First-principles data

Pb₃ZnSe₃Te [No. 160] (on the lattice of Pb3CdSe3Te) was studied in HSE06, where its calculated smallest direct gap equals 0.967 eV.